Calculated properties

Within linear response in PBEsol, hexagonal LaMgZn [P-62m, No. 189] is found to have a λ of 0.56.

Within linear response in PBEsol, cubic CaYTl2 [Fm-3m, No. 225] is found to have a λ of 0.48.

Au2BeGaPb [P4/nmm] was studied in linear response in PBEsol, where its λ equals 1.40.

Within linear response in r2SCAN, cubic TiTc2Si [Fm-3m, No. 225] is found to have a λ of 0.69.

monoclinic ErNb3C4 [P2/c, No. 13] was studied in linear response in r2SCAN, where its λ equals 1.03.

Within linear response in PBEsol, tetragonal Nb3H [I-4m2, No. 119] is found to have a λ of 0.63.

rhombohedral Li3Al2 [R-3m, No. 166] was studied in linear response in r2SCAN, where its λ equals 0.28.

NiAs-type AuSn was studied in linear response in PBEsol, where its λ equals 0.49.

Within linear response in PBEsol, LiGa2 [P63/mmc] is found to have a λ of 0.78.

Within linear response in PBEsol, CaRh2B2N [I4/mmm] is found to have a λ of 0.35.

orthorhombic HfTi2N3 [Immm, No. 71] was studied in linear response in PBEsol, where its λ equals 0.69.

Within linear response in PBEsol, cubic Na2AuPb [F-43m, No. 216] is found to have a λ of 0.47.

Within linear response in PBEsol, tetragonal Li2InPb2 [I4/mmm, No. 139] is found to have a λ of 0.84.

tetragonal LaCoSiH [P4/nmm, No. 129] was studied in linear response in PBEsol, where its λ equals 0.39.

trigonal In3Bi2 [P-3m1, No. 164] was studied in linear response in PBEsol, where its λ equals 0.88.

Within linear response in PBEsol, tetragonal Hf2Ta5Ga [P4/mmm, No. 123] is found to have a λ of 0.97.